{"formula": "a-GaZnO (Ga:Zn = 5:1)", "case": "Ga atom (with a share of the trapped electrons; neighbours O at 1.86, 1.89 and 1.96 Å; nearest metal Ga at 2.49 Å; 1.52 Å from the defect) at an O vacancy (charge 0; the missing O was bonded to 3 Ga; nearest metals Ga at 1.5 Å, Ga at 1.7 Å, Ga at 2.4 Å, Ga at 3.1 Å and Ga at 3.4 Å)", "xc": "LAK on r2SCAN geometries", "remark": "such values missed their lab check; a learned potential made the glass", "⁷¹Ga C_Q [MHz]": 11.9, "EFG asymmetry parameter η": 0.41}